{"formula": "a-InGaZnO4 obtained at a quenching rate of 270 K ps⁻¹", "case": "O atom (bonded to 3 Ga; 3.15 Å from the defect) at interstitial H (charge -1; as H on metal; nearest metals Zn at 1.7 Å, In at 1.9 Å, Ga at 2.9 Å, In at 3.1 Å and Ga at 3.5 Å)", "xc": "HSE06 on r2SCAN geometries", "remark": "such values missed their lab check; a learned potential made the glass; usually not the lowest form at this charge; includes a lasting rearrangement of the glass", "¹⁷O quadrupolar coupling constant C_Q [MHz]": 5.40}